CaCl2F2 [C2/m] | r2SCAN+rVV10 | volume: 19 A^3/atom
HfZrRh intermetallic [#107] | r2SCAN | volume: 19 A^3/atom
yttrium rhenium oxide Y3ReO7 [#20] | r2SCAN | energy separation to the next valence band of the same spin: 0.17 eV
Ti2Ni2RhPtAl2 [#115] | r2SCAN | mean Ti Bader volume: 9.2 Å3 | mean Ni Bader volume: 15.0 Å3 | mean Rh Bader volume: 22.7 Å3 | mean Pt Bader volume: 25.0 Å3 | mean Al Bader volume: 6.7 Å3